formula, space group, method, result
CaW3O9(010) slab, P2_1/m, DFT-r2SCAN, surface energy per unit area 1.19 J/m2
TiAsTe, Immm, isotropic Eliashberg theory in r²SCAN, "superconducting critical temperature T_c (isotropic Migdal–Eliashberg, r2SCAN) 0.0 K"